Simulation summary

formula	case	theory	remark	isotropic on-site force constant of Al [eV/Å²]
ZB InAs	Al_i defect, charge +3	DFT-r2SCAN	the host's gap nearly or wholly closes in this functional	6.3